Computed values

Rh4Ir2Pt3 in C2/m by r2SCAN => formation energy 0.00 eV atom⁻¹
BaAlSn3 in Cmcm by r2SCAN => formation energy -0.38 eV atom⁻¹
cubic CaF6Pu in Fm-3m by r2SCAN => formation energy -3.94 eV atom⁻¹
orthorhombic Ni2SrZn2 in Fddd by r2SCAN => formation energy -0.14 eV atom⁻¹